First-principles data

LDA predicts that PtNi₄In (space group P-6m2) (remark: doubtful: the smearing may have much effect on the result) has a net moment of 0.00 μB per atom.
rVV10 gives Ta2Se5 (space group Pmmn) (-2% biaxial strain in the (001) plane) a volume of 31.9 Å³ per atom.
r2SCAN predicts that Li₂CsAsI₆ (space group R-3) (remark: doubtful) has a mean electron mass of 1.48 electron masses.
LDA predicts that TaV₃B₄ (space group Cm) (ordered Imm2 structure) has a density of states within about 0.4 eV of the Fermi level of 0.314 states/eV per atom.